First-principles data

Formula; System; Functional; Remark; Result
amorphous In-Ga-Zn oxide (In:Ga:Zn = 1:3:2); "Ga atom (bonded to 4 O; to 5 O without the defect; 3.25 Å from the defect) at an O vacancy holding one H (charge +1; as H on metal; the missing O was bonded to 2 In, 1 Ga and 1 Zn; nearest metals In at 2.0 Å, Zn at 2.1 Å, In at 2.4 Å, Ga at 3.0 Å and Ga at 3.3 Å)"; r2SCAN; "such values missed their lab check; a learned potential made the glass"; "⁷¹Ga quadrupole coupling C_Q (eQV_zz/h) 11.7 MHz; asymmetry parameter of the nuclear quadrupole interaction 0.42"
gallium zinc oxide (amorphous, 5 Ga per 1 Zn); "Ga atom (bonded to 4 O; to 5 O without the defect; 2.42 Å from the defect) at an O vacancy (charge +2; the missing O was bonded to 2 Ga and 2 Zn; nearest metals Ga at 2.2 Å, Ga at 2.4 Å, Zn at 2.5 Å, Zn at 2.8 Å and Ga at 3.4 Å)"; r2SCAN; "such values missed their lab check; a learned potential made the glass"; "⁷¹Ga quadrupole coupling C_Q (eQV_zz/h) 24.5 MHz; asymmetry parameter of the nuclear quadrupole interaction 0.76"
indium gallium oxide (amorphous, 1 In per 5 Ga); Ga atom (bonded to 5 O at 1.90 to 1.98 Å), quenched structure 5, no defects; HSE06 on r2SCAN geometries; "such values missed their lab check; a learned potential made the glass"; ⁷¹Ga quadrupole coupling C_Q (eQV_zz/h) -12.3 MHz
gallium zinc oxide (amorphous, 1 Ga per 2 Zn); Ga atom (bonded to 4 O at 1.81 to 1.90 Å), quenched structure 7, no defects; HSE06 on r2SCAN geometries; "such values missed their lab check; a learned potential made the glass"; ⁷¹Ga quadrupole coupling C_Q (eQV_zz/h) -18.2 MHz
amorphous InGaZnO_x (In/Ga/Zn molar ratio 1/1/2); "Ga atom (bonded to 5 O; to 4 O without the defect; 3.44 Å from the defect) at an O vacancy (charge +2; the missing O was bonded to 4 Zn; nearest metals Zn at 1.9 Å, Zn at 2.2 Å, Zn at 2.4 Å, Zn at 2.7 Å and Zn at 2.9 Å)"; HSE06 on r2SCAN geometries; "such values missed their lab check; a learned potential made the glass"; ⁷¹Ga quadrupole coupling C_Q (eQV_zz/h) -16.5 MHz
glassy Ga2O3; "Ga atom (bonded to 5 O; 3.33 Å from the defect) at an O vacancy (charge 0; the missing O was bonded to 3 Ga; nearest metals Ga at 1.4 Å, Ga at 1.7 Å, Ga at 2.5 Å, Ga at 3.3 Å and Ga at 3.4 Å)"; LAK on r2SCAN geometries; "such values missed their lab check; a learned potential made the glass"; ⁷¹Ga quadrupole coupling C_Q (eQV_zz/h) 18.4 MHz
amorphous InGaZnO_x (In/Ga/Zn molar ratio 1/4/1); "Ga atom (bonded to 4 O; 3.77 Å from the defect) at interstitial H (charge +1; as a hydroxyl; nearest metals Ga at 2.3 Å, Ga at 2.6 Å, In at 2.7 Å, Zn at 3.0 Å and Ga at 3.2 Å)"; HSE06 on r2SCAN geometries; "such values missed their lab check; a learned potential made the glass"; ⁷¹Ga quadrupole coupling C_Q (eQV_zz/h) 16.5 MHz
amorphous Ga-Zn oxide (Ga:Zn = 1:1); Ga atom (bonded to 4 O at 1.84 to 1.90 Å), defect-free, quenched sample 6; r2SCAN; "such values missed their lab check; a learned potential made the glass"; "⁷¹Ga quadrupole coupling C_Q (eQV_zz/h) -14.8 MHz; asymmetry parameter of the nuclear quadrupole interaction 0.85"
amorphous InGaZnO_x (In/Ga/Zn molar ratio 1/2/1); "Ga atom (bonded to 5 O; 3.17 Å from the defect) at interstitial H (charge +1; as a hydroxyl; nearest metals Ga at 2.4 Å, Ga at 2.5 Å, Zn at 2.9 Å, In at 3.1 Å and Ga at 3.2 Å)"; LAK on r2SCAN geometries; "such values missed their lab check; a learned potential made the glass"; ⁷¹Ga quadrupole coupling C_Q (eQV_zz/h) -21.6 MHz
amorphous InGaZnO_x (In/Ga/Zn molar ratio 3/2/1); "Ga atom (bonded to 5 O; 3.77 Å from the defect) at interstitial H (charge -1; as H on metal; nearest metals In at 1.8 Å, Ga at 2.5 Å, Zn at 2.7 Å, In at 3.0 Å and Ga at 3.1 Å)"; HSE06 on r2SCAN geometries; "such values missed their lab check; a learned potential made the glass; usually not the lowest form at this charge"; ⁷¹Ga quadrupole coupling C_Q (eQV_zz/h) -19.5 MHz
gallium zinc oxide (amorphous, 2 Ga per 1 Zn); "Ga atom (bonded to 4 O; 3.72 Å from the defect) at an O vacancy holding one H (charge +1; as H on metal; the missing O was bonded to 2 Ga and 1 Zn; nearest metals Ga at 1.8 Å, Zn at 2.1 Å, Ga at 2.7 Å, Ga at 3.6 Å and Ga at 3.6 Å)"; r2SCAN; "such values missed their lab check; a learned potential made the glass"; "⁷¹Ga quadrupole coupling C_Q (eQV_zz/h) 24.0 MHz; asymmetry parameter of the nuclear quadrupole interaction 0.74"
amorphous InGaZnO_x (In/Ga/Zn molar ratio 2/3/1); "Ga atom (bonded to 5 O; 4.00 Å from the defect) at an O vacancy (charge 0; the missing O was bonded to 1 In, 1 Ga and 1 Zn; nearest metals In at 1.8 Å, Ga at 2.0 Å, Zn at 2.2 Å, In at 3.3 Å and In at 3.5 Å)"; LAK on r2SCAN geometries; "such values missed their lab check; a learned potential made the glass; includes a lasting rearrangement of the glass; the sign means little, as η is near 1"; ⁷¹Ga quadrupole coupling C_Q (eQV_zz/h) -16.3 MHz